Computed values

Calculations on BaSrHf2O6 (P4/mmm) (+2% uniaxial strain along [001], other dimensions held) with AM05 yield a calculated direct gap Eg,dir of 3.790 eV.